Formula & Space group & System & Theory & Cutoff frequency for 50% of the phonon heat transport [cm^-1] & Cutoff frequency for 90% of the phonon heat transport [cm^-1] \\
\hline
ordered BaSe0.5S0.5 & Pmmn & at 600 K & r2SCAN+rVV10 & 42 & 87 \\